Calculated properties

With PBE, we obtain for monoclinic Ga$_2$AlAs$_2$Sb(010) (Cm, monoclinic) (t$_{film}$ = 4.2 Å) a calculated band-gap energy of 1.47 eV.